DFT results

We ran RPBE ΔSCF on r²SCAN+rVV10 geometries on a surface Mo atom (bonded to 2 O and 10 Mo, and to N of the adsorbate; 1.0 Å below the adsorbate-free surface's top heavy atom) beside intact adsorbed ZrCp(NMe2)3 on Mo(110), with half a layer of O in threefold hollows (2×1) (coverage 0.89 per nm²) (remark: its lab check passed, but had no case like this; at best metastable, as a reacted form is lower) and found that its Mo 3d5/2 binding energy (referenced to the Fermi level, calibrated to one measured line) is 228.27 eV and its Mo 3d5/2 relative binding energy (substrate line set to zero) is 0.38 eV.